Relaxed structures from a DFT study of C on As's site next to Sn on In's site in InGaAs2 (P-4m2); In and Ga in alternate (001) planes (the real alloy is mostly random)

They can include metastable forms, forms that only their symmetry keeps from distorting, and reference structures, such as a clean host or a free molecule. Many lattices were held, and may come from another functional. Learned potentials proposed many of the starting structures, and made any amorphous part.

A supercell with the defect (31 As, 1 C, 16 Ga, 15 In and 1 Sn atoms), relaxed in r2SCAN:
64
Lattice="8.306 -8.306 0 8.306 8.306 0 0 0 11.8449" pbc="T T T"
In 8.294 -4.131 0.006
In 8.315 -0.01 0.036
In 12.459 0.045 0.011
In 8.317 4.176 0.007
In 8.297 8.295 0.035
In 4.152 -3.86 0.222
Sn 4.153 -0.254 0.222
As 8.298 -6.219 1.603
As 8.196 -2.079 1.62
As 12.459 -2.071 1.605
C 4.153 -2.023 1.576
As 4.153 2.029 1.585
As 8.313 2.087 1.603
As 12.458 2.158 1.587
As 8.416 6.227 1.621
Ga 2.421 -2.066 2.738
Ga 5.885 -2.066 2.738
Ga 10.328 -2.089 2.954
Ga 2.06 2.035 2.977
Ga 6.245 2.034 2.978
Ga 10.399 2.083 2.97
Ga 14.517 2.084 2.97
Ga 6.284 6.217 2.956
As 10.378 -4.171 4.318
As 6.18 -4.101 4.252
As 2.109 -0.069 4.273
As 6.197 -0.07 4.274
As 10.377 -0.009 4.319
As 14.541 -0.008 4.319
As 6.234 4.135 4.319
As 10.432 4.205 4.252
In 8.265 -4.126 5.89
In 12.459 -4.139 5.923
In 0.026 -0.005 5.897
In 4.153 0.01 5.912
In 8.28 -0.005 5.898
In 12.459 0.008 5.918
In 12.459 4.149 5.91
In 8.348 4.181 5.89
As 8.314 -6.227 7.523
As 4.152 -2.076 7.518
As 8.285 -2.067 7.529
As 12.458 -2.068 7.523
As 4.154 2.077 7.523
As 8.299 2.08 7.523
As 12.459 2.08 7.525
As 8.325 6.239 7.53
Ga 6.208 -2.127 8.909
Ga 10.376 -2.085 8.881
Ga 2.103 2.064 8.91
Ga 6.204 2.065 8.91
Ga 10.392 2.08 8.909
Ga 14.526 2.08 8.909
Ga 6.235 6.221 8.881
Ga 10.402 6.179 8.909
As 6.169 -4.155 10.319
As 10.371 -4.162 10.252
As 2.125 -0.054 10.324
As 6.181 -0.054 10.324
As 10.373 -0.013 10.253
As 14.544 -0.012 10.252
As 6.24 4.144 10.253
As 10.441 4.151 10.319
In 12.458 -4.151 11.83

A supercell with the defect (31 As, 1 C, 16 Ga, 15 In and 1 Sn atoms), relaxed in HSE06:
64
Lattice="8.306 -8.306 0 8.306 8.306 0 0 0 11.8449" pbc="T T T"
In 8.293 -4.129 0.007
In 8.314 -0.012 0.037
In 12.459 0.043 0.011
In 8.319 4.177 0.007
In 8.298 8.295 0.036
In 4.153 -3.859 0.223
Sn 4.153 -0.257 0.222
As 8.299 -6.218 1.599
As 8.194 -2.078 1.619
As 12.459 -2.072 1.602
C 4.153 -2.021 1.566
As 4.153 2.023 1.579
As 8.313 2.088 1.599
As 12.459 2.158 1.583
As 8.417 6.228 1.619
Ga 2.427 -2.065 2.732
Ga 5.878 -2.065 2.732
Ga 10.329 -2.09 2.957
Ga 2.061 2.035 2.976
Ga 6.245 2.035 2.976
Ga 10.399 2.083 2.969
Ga 14.518 2.083 2.969
Ga 6.283 6.216 2.956
As 10.378 -4.171 4.323
As 6.18 -4.1 4.254
As 2.109 -0.07 4.275
As 6.197 -0.07 4.275
As 10.377 -0.008 4.324
As 14.541 -0.009 4.324
As 6.234 4.135 4.323
As 10.432 4.206 4.254
In 8.264 -4.129 5.889
In 12.459 -4.139 5.927
In 0.027 -0.009 5.897
In 4.153 0.011 5.909
In 8.279 -0.009 5.897
In 12.459 0.009 5.919
In 12.459 4.147 5.908
In 8.348 4.177 5.889
As 8.315 -6.229 7.519
As 4.153 -2.076 7.51
As 8.285 -2.069 7.526
As 12.459 -2.066 7.521
As 4.153 2.075 7.52
As 8.297 2.077 7.519
As 12.459 2.081 7.523
As 8.327 6.237 7.526
Ga 6.206 -2.126 8.908
Ga 10.376 -2.084 8.882
Ga 2.102 2.065 8.912
Ga 6.204 2.065 8.912
Ga 10.39 2.081 8.91
Ga 14.527 2.081 8.91
Ga 6.235 6.221 8.882
Ga 10.405 6.18 8.908
As 6.169 -4.152 10.324
As 10.371 -4.16 10.258
As 2.129 -0.054 10.332
As 6.177 -0.054 10.332
As 10.372 -0.011 10.258
As 14.545 -0.011 10.258
As 6.24 4.145 10.258
As 10.443 4.154 10.324
In 4.153 4.153 11.831

A supercell with the defect (31 As, 1 C, 16 Ga, 15 In and 1 Sn atoms), relaxed in PBEsol:
64
Lattice="8.306 -8.306 0 8.306 8.306 0 0 0 11.8449" pbc="T T T"
In 8.293 -4.122 0.008
In 8.313 -0.01 0.039
In 12.459 0.049 0.011
In 8.318 4.184 0.008
In 8.298 8.296 0.038
In 4.152 -3.853 0.225
Sn 4.153 -0.253 0.222
As 8.298 -6.213 1.601
As 8.189 -2.075 1.629
As 12.459 -2.067 1.606
C 4.153 -2.021 1.573
As 4.153 2.033 1.589
As 8.313 2.093 1.601
As 12.459 2.166 1.588
As 8.422 6.231 1.628
Ga 2.434 -2.072 2.728
Ga 5.871 -2.073 2.728
Ga 10.328 -2.093 2.956
Ga 2.059 2.027 2.977
Ga 6.246 2.028 2.978
Ga 10.398 2.08 2.969
Ga 14.52 2.08 2.969
Ga 6.284 6.213 2.957
As 6.179 -4.1 4.249
As 10.433 4.206 4.248
As 10.379 -4.175 4.319
As 2.104 -0.082 4.27
As 6.201 -0.082 4.27
As 10.377 -0.01 4.32
As 14.541 -0.01 4.32
As 6.234 4.131 4.32
In 8.265 -4.121 5.887
In 12.459 -4.136 5.926
In 0.025 -0.005 5.899
In 4.153 0.017 5.904
In 8.281 -0.005 5.898
In 12.459 0.012 5.918
In 8.35 4.183 5.888
In 12.459 4.15 5.907
As 8.315 -6.223 7.521
As 4.153 -2.07 7.511
As 8.285 -2.065 7.531
As 12.459 -2.063 7.524
As 4.153 2.078 7.522
As 8.297 2.082 7.521
As 12.459 2.084 7.525
As 8.326 6.24 7.53
Ga 6.205 -2.132 8.906
Ga 10.377 -2.087 8.882
Ga 2.102 2.06 8.911
Ga 6.203 2.06 8.912
Ga 10.39 2.078 8.909
Ga 14.528 2.078 8.908
Ga 6.234 6.218 8.882
Ga 10.406 6.175 8.906
As 6.166 -4.156 10.324
As 10.371 -4.163 10.254
As 2.122 -0.058 10.323
As 6.183 -0.059 10.323
As 10.372 -0.014 10.255
As 14.545 -0.014 10.254
As 6.241 4.143 10.254
As 10.445 4.15 10.323
In 12.459 -4.149 11.831

A supercell with the defect (31 As, 1 C, 16 Ga, 15 In and 1 Sn atoms), relaxed in RPBE:
64
Lattice="8.306 -8.306 0 8.306 8.306 0 0 0 11.8449" pbc="T T T"
In 8.293 -4.119 0.007
In 8.314 -0.009 0.04
In 12.459 0.052 0.009
In 8.318 4.187 0.007
In 8.297 8.296 0.039
In 4.153 -3.854 0.224
Sn 4.152 -0.247 0.219
As 8.299 -6.212 1.601
As 8.188 -2.075 1.634
As 12.459 -2.063 1.607
C 4.153 -2.017 1.566
As 4.153 2.034 1.586
As 8.313 2.094 1.601
As 12.459 2.164 1.585
As 8.423 6.231 1.633
Ga 2.432 -2.07 2.728
Ga 5.873 -2.07 2.729
Ga 10.328 -2.095 2.955
Ga 2.059 2.026 2.978
Ga 6.247 2.027 2.978
Ga 10.398 2.079 2.969
Ga 14.52 2.079 2.969
Ga 6.284 6.211 2.956
As 6.181 -4.097 4.245
As 10.432 4.209 4.244
As 10.379 -4.177 4.318
As 2.103 -0.085 4.269
As 6.203 -0.084 4.269
As 10.376 -0.012 4.319
As 14.542 -0.012 4.319
As 6.233 4.129 4.319
In 4.153 -4.154 5.907
In 8.261 -4.121 5.886
In 12.459 -4.133 5.927
In 0.026 -0.003 5.901
In 4.153 0.02 5.903
In 8.28 -0.003 5.9
In 12.459 0.014 5.917
In 8.351 4.184 5.886
As 8.316 -6.221 7.522
As 4.153 -2.068 7.511
As 8.284 -2.065 7.532
As 12.459 -2.061 7.524
As 4.153 2.08 7.523
As 8.296 2.085 7.522
As 12.459 2.084 7.526
As 8.327 6.24 7.532
Ga 6.203 -2.135 8.908
Ga 10.376 -2.09 8.881
Ga 2.102 2.056 8.914
Ga 6.204 2.056 8.914
Ga 10.388 2.076 8.908
Ga 14.53 2.076 8.907
Ga 6.235 6.216 8.881
Ga 10.408 6.171 8.908
As 6.164 -4.163 10.323
As 10.371 -4.165 10.254
As 2.124 -0.057 10.323
As 6.181 -0.057 10.323
As 10.371 -0.017 10.252
As 14.546 -0.017 10.252
As 6.24 4.141 10.254
As 10.448 4.143 10.323
In 12.458 -4.145 11.835
